DFT results

beta-B2O3 (space group #36), native oxygen interstitial; r2SCAN with HSE06 band edges; unpaired electrons (charge +2): 0.00; unpaired electrons (charge +1): 1; unpaired electrons (charge 0): 0.00; unpaired electrons (charge -2): 0.00
ZnSe0.964O0.036 (space group #186), random solid solution; DFT-HSE06; computed band gap: 2.23 eV
AgCuCdSiTe4 (space group #82), promethium replacing cadmium, growth conditions giving the lowest defect formation energy; r2SCAN+rVV10 with HSE06 band edges; formation energy with Fermi level at valence band top (charge +1): 1.34 eV; formation energy with Fermi level at valence band top (charge 0): 2.46 eV
BaC8 (space group #70), (001) face, Ba-terminated, with 8 C beneath; DFT-r2SCAN; work function: 2.71 eV
SnO (space group #64), (111) face, SnO-terminated, with O beneath, from the bulk band edges; r2SCAN+rVV10; electron affinity: 3.42 eV; vs measured: SnO (P4/nmm): electron affinity 3.8 eV (printed film about 4 nm thick, UPS)
Sc3SeS3 (space group #214), neutral selenium vacancy, selenium-rich environment; DFT-r2SCAN; unrelaxed formation energy: 4.32 eV; change of net moment: 0.0 μB
trigonal YOF, native yttrium interstitial; DFT-HSE06; emission width at 300 K (hole capture at charge +2): 0.61 eV
high-temperature LaBO3, germanium replacing boron; r2SCAN with HSE06 band edges; transition level above valence band (+1/-1): 2.74 eV; transition level below conduction band (+1/-1): 3.52 eV
ZrSiO4 (space group #141), hydrogen interstitial complexed with the hydrogen interstitial; DFT-r2SCAN; binding energy (positive if they attract) (H_i(+1) + H_i(+1) → H_i–H_i(+2)): -0.22 eV; binding energy (positive if they attract) (H_i(-1) + H_i(+1) → H_i–H_i(0)): 1.61 eV; binding energy (positive if they attract) (H_i(-1) + H_i(-1) → H_i–H_i(-2)): -0.23 eV
alpha-Ba2ZrF8, (100) face, Ba-terminated, with 2 F beneath, from the bulk band edges; DFT-HSE06; electron affinity: 0.43 eV
half-Heusler TaRuSb, carbon replacing antimony; DFT-HSE06; transition level above valence band (+3/+1): 0.27 eV; transition level below conduction band (+3/+1): 1.02 eV; transition level above valence band (+1/0): 0.43 eV; transition level below conduction band (+1/0): 0.87 eV; transition level above valence band (0/-1): 0.57 eV; transition level below conduction band (0/-1): 0.73 eV
ErAsTe (space group #62), (001) face, Er-terminated, with Te beneath, from the bulk band edges; DFT-HSE06 (remark: 4f levels left out); electron affinity: 4.07 eV